Calculated properties

- amorphous InGaZnO4 (cooled at 270 K/ps), Ga atom (with a share of the trapped electrons; neighbours O at 1.89, 1.90, 1.95 and 2.19 Å; nearest metal Zn at 2.60 Å; 3.64 Å from the defect) at an O vacancy holding one H (charge -1; as H on metal; the missing O was bonded to 2 In and 2 Zn; nearest metals Zn at 1.8 Å, In at 2.1 Å, Zn at 2.1 Å, In at 2.4 Å and Ga at 3.3 Å): r²SCAN (remark: a learned potential made the glass; it may ionize in a larger cell; metals trap two of the electrons, and in HSE06 such forms are almost never as stable as charge +1) increase in s-electron count within the atomic sphere relative to the same atom without the defect 0.05